Simulation summary

Compound; Space group; Theory; Remark; ΔE_mix vs. I41/amd YVO4 and I41/amd ScVO4 [meV atom⁻¹]
YScV2O8; I-4m2; DFT (LDA); doubtful: it includes the strain energy of another functional's geometry; 15.93